Calculated properties

ordered Ge0.25Si0.75 in P3m1, (0001) plane strained biaxially by -1.6%
functional: DFT (PBEsol)
lowest optical phonon at the zone centre (negative if imaginary): 78.99 cm⁻¹
mean lattice thermal conductivity at 300 K: 55.96 W/(m K)
lattice thermal conductivity across the c axis at 300 K: 63.85 W/(m K)
mean lattice thermal conductivity at 300 K with a single isotope of each element: 63.07 W/(m K)
experimental value: Ge0.25Si0.75 (alloy, amorphous): thermal conductivity = 0.76 W/(m K) (298 K, sputtered film, out-of-plane)

fcc Pt
functional: DFT-LDA
density of states within about 0.2 eV of the Fermi level: 1.798 states/eV per atom
mean Fermi velocity: 4.348 10⁵ m/s
Drude plasma energy (mean over directions): 8.890 eV
resistivity times mean free path, ρλ (mean over directions): 3.441 10⁻¹⁶ Ω m²
experimental value: plasma energy = 6.6 eV (300 K, infrared Drude fit)